Pd$_{4}$PtZr (space group F$\bar{4}$3m, no. 216) was studied in HSE06 hybrid DFT, where its bulk modulus equals 192 GPa.
Within MACE-MPA-0 (machine-learned potential), Ge3Si3N8 (space group Cc) is found to have a bulk modulus of 183 GPa.
Al$_{3}$NbRh$_{2}$ (space group P4/mmm, no. 123) was studied in GGA-PBEsol, where its bulk modulus equals 186 GPa.
CoRh (space group P4mm, no. 99) was studied in PET-OMat-S (machine-learned potential), where its bulk modulus equals 139 GPa.